DFT results

formula & symmetry & case & theory & remark & result \\
\hline
ordered W0.75Mo0.25O3 & I4mm, no. 107 & under uniaxial strain of -2.4% in the [100] direction & GW (G0W0@r2SCAN) & - & calculated band gap 1.14 eV \\
Cd2PbSe4Zn & P1, no. 1 & P1 chemical order, 58% hetero-pairs & OFR2 & doubtful: it includes the strain energy of another functional's geometry & energy difference ΔE with respect to the Cm arrangement having 46% dissimilar-atom pairs -12.31 meV atom⁻¹ \\
ordered In0.6Ga0.4Sb & I-4m2, no. 119 & - & PBEsol & without LO-TO splitting & ω_max(Γ) 207 1/cm \\
ordered Ga0.5In0.5P0.75As0.25 & Cc, no. 9 & - & r2SCAN & - & atomic volume 23.5 A^3/atom \\
Ba2O4Si & P2_1/m, no. 11 & (100)-plane biaxial strain: -1.2% & PBEsol & - & calculated direct band gap 4.629 eV \\
Al4As4In3P3 & R3m, no. 160 & - & r2SCAN & - & ΔEf -0.51 eV per atom \\
Hf2Sn3Ti3Zr & Amm2, no. 38 & - & PET-MAD-S 1.6 (machine-learned potential) & - & arithmetic mean of the Voigt and Reuss shear moduli 48.21 GPa; Young's modulus (Voigt–Reuss–Hill average) 125.8 GPa; Poisson's ratio (Voigt–Reuss–Hill average) 0.305; polycrystalline longitudinal sound velocity 4.510 km s⁻¹; transverse sound velocity vt of the polycrystalline aggregate 2.389 km s⁻¹; θD from the mean sound velocity 289.5 K \\
InGeP & R3m & - & HSE06 & doubtful: it includes the strain energy of another functional's geometry & total-energy difference E − E_P63mc -11.12 meV atom⁻¹ \\
CoGePtSi & P4mm, no. 99 & in the PtTiGeSi lattice & PBEsol+DMFT & - & largest paramagnetic-state d-shell local moment at long times 0.441 μB; max. instantaneous d moment 1.435 μB; QP mass enhancement 1.631 \\
AlBiGaN & Pmn2_1, no. 31 & (010)-plane biaxial strain: +2.4% & HSE06+D3(BJ) & - & calculated band gap 0.00 eV \\
InSb4Te7 & P-3m1 & +0.8% biaxial strain in the (0001) plane & r2SCAN+D3(BJ) & - & atomic volume 32.3 A^3/atom \\
Pb2S5Sn2Zn & R3m, no. 160 & - & MACE-MPA-0 (machine-learned potential) & doubtful: it relaxed to a cell whose proportions differ from the given one's by over 8% & lowest optical phonon frequency at Γ (imaginary shown as negative) -28.20 1/cm \\